Calculations on wurtzite-type GaN containing 4.17 at.% substitutional arsenic on an anion basis (stress-free, Ga48N46As2 cell) with r2SCAN (remark: not checked against measurements) yield a longitudinal sound speed along c at open circuit of 7.94 km/s.